Formula	System	Theory	Remark	Adsorption energy of the reactant before it reacts (negative values mean binding) [eV]	Reaction energy from separated reactants to separated products [eV]	Energy of reaction from isolated reactants to adsorbed products, before any product desorbs [eV]
hydroxylated (-111) surface of monoclinic HfO2, bearing 2.3 terminal and 2.3 bridging OH groups per square nanometre	reaction O-H* + Hf(NMe2)4 → O-Hf(NMe2)3* + HNMe2 (first ligand exchange), 1.31 nm² cell	HSE06-D3(BJ)//r2SCAN+rVV10	not checked against measurements	-3.15	-3.66	-3.44